r2SCAN+U+rVV10 gives the (010) surface of O5 Ta1 V1 (P2/c) an E_surf of 0.83 J/m2.
DFT (r2SCAN) gives AgTiRuO6 (Cmmm) a formation energy per atom of -1.47 eV per atom.
DFT (r2SCAN) predicts that Y2Ta2WGe4 (P21/c) has a calculated band gap of 0.00 eV.
r2SCAN+rVV10 predicts that RbLiSn2 (P-1) has a mass density of 4.19 g/cm^3, an energy above the lowest-energy combination of other phases of 80 meV per atom and a cohesive energy per atom of 2.64 eV per atom.
DFT (r2SCAN) gives Al1 Co1 O3 (R32) a K_0 of 267 GPa.
DFT (r2SCAN) gives the (213) surface of Ga1 Mn1 Pd1 Rh1 (I-4m2) an E_surf of 1.76 J/m2.
DFT (r2SCAN) predicts that the (023) surface of N4 Ta2 Zr1 (Cmcm) has an E_vac − E_F of 3.84 eV.
r2SCAN+rVV10, with faces that a learned potential relaxed and DFT didn't gives Ge12 Rb4 Si11 (Pm-3n) (face: (1 0 0)) an E_f (5 nm NP, from slabs relaxed by MLIP, not DFT) of 0.049 eV per atom.
DFT-PBEsol predicts that the (105) surface of Ge1 La1 Pt1 (I41md) has an E_surf of 1.23 J/m2.
DFT (r2SCAN) predicts that Cs3 La4 O21 Pb1 Ta5 (P1) has a shear modulus of elasticity of 22 GPa and a Young's modulus of 55 GPa.
DFT (r2SCAN) gives PrCuO2 (P63/mmc) a K_0 of 114 GPa.
a fit to the RPA's screening (on r2SCAN's bands) gives B1 Na1 O5 Te1 (C2/c) an inverse screening length of 1.43 Å⁻¹.